Simulation summary

Crystal	Case	Method	Remark	Arrhenius activation energy for reaction from the adsorbed state (250 °C) [eV]	Common logarithm of the forward reaction rate coefficient (per second, from the adsorbed state) at 250 °C	log10(k_−1/s⁻¹) for the reverse step at 250 °C	log10 of the fraction of impinging molecules that react at 250 °C
α-cristobalite SiO₂(101) with a surface Si-H density of 4.9 nm⁻²	reaction Si-H* + SiMe3(NMe2) → Si-NMe2* + SiHMe3 (SiMe3(NMe2) = (dimethylamino)trimethylsilane), 1.63 nm² slab cell, gas phase at 10 Pa	transition-state theory on HSE06-D3(BJ)//r2SCAN+rVV10	r2SCAN+rVV10 missed its lab check on sticking probabilities	1.45	-3.9	-7.0	-16.9
amorphous Si3N4 with 4.3 NH2 and 4.3 NH per nm²	reaction Mo(CO)6 → Mo(CO)5* + CO at a full inhibitor layer of benzenethiol (bound by PhSH + NH2* → C6H5S* + NH3; 3.4 per nm²), less one molecule per cell,, 1.16 nm² cell, gas at 10 Pa	transition-state theory on optB88-vdW//r2SCAN+rVV10	not checked against measurements; an unconfirmed saddle; its edge-sharing tetrahedra may be unusually reactive; one patch of a glass that a learned potential made; the slab has a lower form; with estimated vibrations	1.34	-1.1	4.4	-12.2